Simulation summary

[a mean-field microkinetic model on rev-vdW-DF2 (worse than guessing on published processes)] thermal ALD of NiSi on Ni/Si-terminated NiSi(010) (axes b < a < c) from Ni(dmap)2, then SiH2Cl2, doses: 10 Pa for 2 s then 100 Pa for 10 s, with 5 s purges, dmap: 1-dimethylamino-2-propoxide (remark: this model missed its lab check; growth from the precursor alone may be false; the precursor already loosens a ligand as it lands; the model has no sink for the precursor's carbon, so any that stays limits growth; saturation is unsure, as dense layers rebuild the surface; by-products leave only because the model's crowding weakens their binding; self-limited growth, with solid Si3N4 favoured; the amount may depend on the film's assumed reach): net per-cycle Ni growth at 200 °C = 22 atoms/nm², net per-cycle Si growth at 200 °C = 22 atoms/nm²